Simulation summary

1. Sc2O3 (scandium oxide) in C2/m: r2SCAN energy relative to the Pna21 structure -13.69 meV/atom